Simulation summary

Task: estimate the r2SCAN+rVV10 result for Ni substituting for Co (site 1 of 2) in Ta2Ru3Co3 (Pmm2) (1 in 12).
Answer: density of states N(E) averaged over approximately E$_F$ ± 0.4 eV 1.004 states/eV per atom

Task: estimate the r2SCAN+rVV10 result for a Co$_2$MoSi$_3$Ti$_3$(010) slab (Amm2) (5.4 Å film).
Answer: net magnetic moment μ 0.29 μB/atom

Q: What does vdW-DF3-opt1 give for $\mathrm{Sn_{Cu}}$ in infinite-layer CuO$_2$Sr (1 in 8)?
A: The density of states N(E) averaged over approximately E$_F$ ± 0.4 eV is 0.129 states/eV per atom.

Q: What does SG4 give for AlB$_8$Ta$_3$ (P6/mmm)?
A: The density of states N(E) averaged over approximately E$_F$ ± 0.4 eV is 0.245 states/eV per atom.

Q: What does PET-OMAD-S (machine-learned potential) give for an AlMgRh$_2$(110) slab (P4/mmm) (10.6 Å film)?
A: The surface formation energy is 1.96 J/m².

Q: What does DFT-PBEsol give for a neutral Cd vacancy in a sheet of CdMn2Br6 (36-atom cell)?
A: The total spin moment per cell is 38 μ_B and the maximum local spin moment is 4.377 μ_B.

Q: What does DFT-r2SCAN give for a NiO$_6$RuSr(11$\bar{2}$0) slab (P312) (7.5 Å film) (remark: doubtful)?
A: The surface formation energy is 0.78 J/m².

Task: estimate the DFT-PBEsol result for a neutral Y-on-In antisite in Y4In2O (I4/mmm) (35-atom cell).
Answer: density of states N(E) averaged over approximately E$_F$ ± 0.4 eV 0.703 states/eV per atom

Q: What does DFT-r2SCAN give for MgMo$_2$O$_5$ (Cmcm) (remark: doubtful: the cell's symmetry or starting geometry may have kept it from a lower structure)?
A: The density of states N(E) averaged over approximately E$_F$ ± 0.4 eV is 0.459 states/eV per atom.

Q: What does HISS give for ordered Mg$_{0.5}$Zn$_{0.5}$Ni$_2$ (F$\bar{4}$3m)?
A: The density of states N(E) averaged over approximately E$_F$ ± 0.4 eV is 0.571 states/eV per atom.

Q: What does DFT-PBEsol give for barium hexafluoronickelate(IV) (BaNiF$_6$) (R$\bar{3}$m)?
A: The E$_{form}$ is -2.48 eV/atom.

Task: estimate the MVS result for a LaSr$_2$Te$_3$(10$\bar{1}$0) slab (P$\bar{3}$m1) (11.9 Å film).
Answer: density of states N(E) averaged over approximately E$_F$ ± 0.2 eV 0.536 states/eV per atom

Q: What does DFT-HSE06 give for AlMg$_3$Pd (Pmmn) (remark: doubtful: it includes the strain energy of another functional's geometry)?
A: The E$_{form}$ is -0.40 eV/atom.

Q: What does DFT-PBEsol give for $\mathrm{Cu_{Mg}}$ in MgPdPtZr (F$\bar{4}$3m) (1 in 8)?
A: The substitution energy E$_{sub}$ is 0.95 eV.

Task: estimate the DFT-r2SCAN result for a BCCoLa(100) slab (P4/nmm) (9.3 Å film) (remark: doubtful: it includes the strain energy of another functional's geometry).
Answer: surface formation energy 1.36 J/m²

Q: What does DFT-HSE06 give for $\mathrm{Cd_{Cu}}$ in Au$_4$CuGa$_2$Sr (R$\bar{3}$m) (1 in 4)?
A: The substitution energy E$_{sub}$ is 0.09 eV.